DFT-HSE06 run on C replacing O near the interface of an amorphous Al2O3 layer on amorphous InGaZnO4, at a depth of 1.2 Å in amorphous InGaZnO4 from interface 1 (remark: one site in one model; the glass itself may hold the carrier; includes a wider rearrangement of the stack; an unsure charge correction; its depth differs with its charge; this method missed its lab check) finished: Fermi level above the amorphous InGaZnO4 VBM at which charge states +6 and +4 have equal formation energy = 2.58 eV
DFT-HSE06 run on N on O's site with added H near the interface of amorphous SiO2 on amorphous InGaZnO4, 3.0 Å into the amorphous InGaZnO4 from interface 1 (remark: one site in one model; a metastable level; the passivant doesn't stay bonded at the defect; this method missed its lab check) finished: Fermi level above the amorphous InGaZnO4 VBM at which charge states +1 and 0 have equal formation energy = 1.44 eV
TASK run on C replacing O near the interface of an amorphous HfO2 layer on amorphous InGaZnO4, at a depth of 3.1 Å in amorphous InGaZnO4 from interface 1 (remark: one site in one model; one charge is only metastable; the glass itself may hold the carrier; includes a wider rearrangement of the stack; its depth differs with its charge; the same calculation in HSE06 missed its lab check) finished: Fermi level above the amorphous InGaZnO4 VBM at which charge states +2 and +1 have equal formation energy = 3.31 eV, Fermi level above the amorphous InGaZnO4 VBM at which charge states +2 and -2 have equal formation energy = 2.61 eV